DFT results

We ran r²SCAN+rVV10 with HSE06 band edges on MgSiN2(100) on top of SrZn2P2(10-11) and found that its valence offset (film less substrate) is -2.43 eV and its conduction offset (film less substrate) is 1.71 eV.

We ran r²SCAN+rVV10 on Ag3PSe4(110) deposited on monoclinic HfO2(10-1) and found that its work of separation is 0.59 J/m², its shortest distance across is 2.26 Å and its interface dipole is 0.24 eV.

We ran r²SCAN+rVV10 with HSE06 band edges on a film of TmAu(110) on CaPtO3(110) (remark: this method failed a lab check: a barrier's change between two metals on one substrate; 4f levels left out) and found that its electron barrier is 2.19 eV and its hole barrier is 0.92 eV.

We ran r²SCAN+rVV10 on Pm-3m LaPd3(110) on I4/mmm Ca2ZnN2(001) (remark: this method failed a lab check: work of separation) and found that its work of separation is 1.65 J/m².

When a film of Cu3Sn(100) on Lu2WO6(101) is calculated with r²SCAN+rVV10 with HSE06 band edges (remark: this method failed a lab check: a barrier's change between two metals on one substrate), the electron barrier is 0.54 eV and the hole barrier is 4.20 eV.

We ran r²SCAN+rVV10 with dielectric-dependent hybrid r²SCAN band edges on F-43m AlAs(110) on F-43m SiGe(110), fit 2 (remark: this method missed its lab check) and found that its valence offset (film less substrate) is -1.00 eV and its conduction offset (film less substrate) is 0.23 eV.

In the lab, the interface of InP with GaAs shows a conduction band offset of 0.43 eV (in size). We ran HSE06 on F-43m GaAs(111)B on F-43m InP(111)A, fit 3 (remark: not checked against measurements) and found that its valence offset (film less substrate) is 0.37 eV and its conduction offset (film less substrate) is 0.32 eV.

When a largely disordered Pb3W gate electrode on a-ZrO2, interfacial oxygen 7 nm⁻² is calculated with r²SCAN with HSE06 band edges (remark: a learned potential made the glass; doubtful), the hole barrier is 3.485 eV.

We ran r²SCAN+rVV10 on Hf2N2S(0001) deposited on MgO(100) and found that its work of separation is 0.96 J/m², its shortest distance across is 2.10 Å and its interface dipole is 1.51 eV.

When Sn deposited on InAlP2(110) is calculated with r2SCAN, the interface energy is 0.54 J/m².

We ran r²SCAN+rVV10 with HSE06 band edges on a film of TaO2(101) on ScPtSb(110) (remark: this method failed a lab check: a barrier's change between two metals on one substrate) and found that its electron barrier is 1.01 eV and its hole barrier is -0.23 eV.

We ran r²SCAN with HSE06 band edges on NiSb deposited on InGaP2(110) (remark: this method failed a lab check: a barrier's change between two contacts on one III–V crystal; this method failed a lab check: a barrier's change between two nitrides or other such compounds on Si or Ge) and found that its electron barrier is 0.85 eV and its hole barrier is 0.89 eV.

We ran r²SCAN with hybrid band edges on a-Y0.6Ge0.4O1.7 deposited on GaN (remark: a learned potential made the glass) and found that its hole barrier is 1.301 eV.

We ran r2SCAN on an a-SiO2/mostly crystalline HfO2 interface with a 50/50 Al/Ta mixed-oxide layer at 10.9×10¹⁴ cations per cm² (remark: a learned potential made the glass; this method failed its lab check) and found that its threshold shift is 0.024 V, its added thickness is 3.948 Å and its energy per cation from its crystalline oxide is 0.276 eV.

We ran a dielectric-dependent hybrid + SOC on La0.5Bi0.5ScO3/LaInO3, (001) orientation, at the in-plane lattice constant of LaInO3 (remark: this method failed a lab check: barrier for electrons) and found that its electron barrier from the first layer into the second is 0.446 eV.

We ran r2SCAN on TaPt3 deposited on diamond(111) and found that its interface energy is 4.04 J/m².